DFT results

PBEsol ΔSCF on r²SCAN+rVV10 geometries predicts that a surface Zn atom (bonded to 4 O, and to F of the adsorbate; 1.2 Å below the adsorbate-free surface's top heavy atom) beside intact adsorbed BF3 on hydroxylated wurtzite ZnO(0001) (5.6 bridging OH/nm²) (adsorbed at a surface density of 0.92 × 10¹⁴ per cm²) (remark: its lab check passed, but had no case like this; the slab has an unscreened polarization field; the slab's own field lowers the top's lines by roughly 0.2 eV against the substrate's; a bond of the surface opens) has a Zn 2p3/2 binding energy shift relative to the substrate peak of 0.39 eV.